{"compound": "AlAs4BGa2 (11-20)", "space_group": "R3m", "system": "film thickness 7.7 Å", "method": "r2SCAN", "E_vac − E_CBM [eV]": 4.13}
{"compound": "BiPt2Y2 (100)", "space_group": "P4/mbm", "system": "film thickness 15.8 Å", "method": "r2SCAN", "remark": "doubtful", "N(E) within ~0.2 eV of EF [states/eV per atom]": 0.405}
{"compound": "Br3Rb2Tl", "space_group": "Immm", "method": "r2SCAN", "remark": "doubtful", "harmonic mean of the directional hole effective masses [m₀]": 1.139}
{"compound": "FeZn", "space_group": "P4/mmm", "system": "(110) surface, 8.9 Å film", "method": "r2SCAN", "surface formation energy [J/m2]": 1.84}
{"compound": "Al2Sc3Zn4 (001)", "space_group": "C2/m", "system": "film thickness 14.5 Å", "method": "N12", "calculated band gap [eV]": 0.00}
{"compound": "Ni3Sn-type InTi3", "system": "indium-site tantalum (Ta_In), sublattice concentration 1/6", "method": "r2SCAN+SOC", "N(E) within ~0.4 eV of EF [states/eV per atom]": 1.098}
{"compound": "Ti4AuZnC2", "space_group": "P-6m2", "system": "N substituting for C, 1 in 8", "method": "r2SCAN", "N(E) within ~0.4 eV of EF [states/eV per atom]": 0.610}
{"compound": "AlCo3Sc2", "system": "slab model of the (10-10) surface, about 9 Å thick, orientation given in the ordered crystal's axes, with nickel in place of the outermost cobalt", "method": "LDA", "net spin moment [μ_B/atom]": 0.00}
{"compound": "SSe5Zr3", "space_group": "P3m1", "system": "neutral sulfur vacancy (V_S), 36-atom supercell", "method": "LDA", "remark": "doubtful: the moment doesn't fit the electron count, so bands are partly filled on this k-mesh", "M_tot per cell [Bohr magnetons]": 0.797, "highest spin magnetic moment among all atomic sites [Bohr magnetons]": 0.095}
{"compound": "ordered Cd0.5Zn0.25Hg0.25Se0.5Te0.5", "space_group": "Cm", "method": "PBEsol", "average distance between Zn and its 4 nearest neighbours [Å]": 2.538, "average distance between Hg and its 4 nearest neighbours [Å]": 2.724}
{"compound": "Ir2NbSb2Y", "space_group": "Pmn21", "method": "r2SCAN", "harmonic mean of the directional hole effective masses [m₀]": 0.519}
{"compound": "C2N3Nb4W", "space_group": "P-6m2", "system": "neutral tungsten vacancy (V_W), 40-atom cell, μi = μi(pure element)", "method": "HSE06", "remark": "doubtful: it includes the strain energy of another functional's geometry", "formation energy [eV]": 4.12}
{"compound": "Zr2Ti2PdAu", "space_group": "I-4m2", "method": "PET-OMat-S (machine-learned potential)", "aggregate shear-wave velocity VS [km/s]": 1.972, "Debye characteristic temperature from elastic data [K]": 248.7}
{"compound": "MgNiSi (100)", "space_group": "P4/nmm", "system": "film thickness 9.6 Å", "method": "HSE06", "vacuum work function [eV]": 4.32}
{"compound": "D03 Fe3Ge", "system": "iron-site platinum (Pt_Fe) (next to 8 Fe), Pt doping level: 4.17%", "method": "PBEsol", "lattice parameter a [Å]": 5.663, "average nearest-neighbor distance at the 8-coordinate dopant site [Å]": 2.500, "change in cell volume per atom [%]": 1.662}
{"compound": "AgLaSe3Sr", "space_group": "P21/m", "method": "LDA", "calculated Eg^dir [eV]": 1.022}
{"compound": "Si4TaW", "space_group": "C2/m", "system": "neutral silicon vacancy (V_Si) (next to 5 Si, 2 Ta and 3 W), 36-atom cell, μi = μi(pure element)", "method": "r2SCAN-L", "remark": "doubtful: it includes the strain energy of another functional's geometry", "formation energy [eV]": 2.40}
{"compound": "BrDyS", "space_group": "Pmmn", "system": "ultrathin sheet, 2 monolayers", "method": "rVV10", "remark": "doubtful: the run may have ended in a false, metastable or unconverged electronic or spin state", "vacuum work function [eV]": 6.49}
{"compound": "CaCs4F5", "space_group": "I4/m", "method": "SevenNet-l3i5 (machine-learned potential)", "lowest ω_opt(Γ) (< 0 if imaginary) [cm^-1]": 39.05}
{"compound": "Au2BaCa2 (010)", "space_group": "Cmc21", "system": "film thickness 14.6 Å", "method": "mBEEF", "remark": "doubtful: it includes the strain energy of another functional's geometry", "surface formation energy [J/m2]": 0.45}
{"compound": "NbRu3Si2", "space_group": "P4/mmm", "method": "SOGGA", "remark": "doubtful", "N(E) within ~0.4 eV of EF [states/eV per atom]": 0.561}
{"compound": "S2Se4Sn2Zr", "space_group": "C2/m", "method": "r2SCAN+D3(BJ)", "me* [m₀]": 0.85}
{"compound": "aragonite calcium carbonate (001)", "system": "film thickness 15.9 Å", "method": "PBEsol", "calculated Eg^dir [eV]": 4.103}
{"compound": "HgIn4Se3 (110)", "space_group": "Pmn21", "system": "film thickness 12.0 Å", "method": "HSE06", "ionization potential (IP) [eV]": 4.41}